First-principles data

Al segregated to the Σ3 (111)[1-10] symmetric tilt GB in body-centred cubic W, substituting for W, 2.87 solute atoms per nm² / r2SCAN / shortest Al–W interatomic distance 2.47 Å / Al solute Bader net charge 1.57 e / normal expansion relative to the clean grain boundary -0.12 Å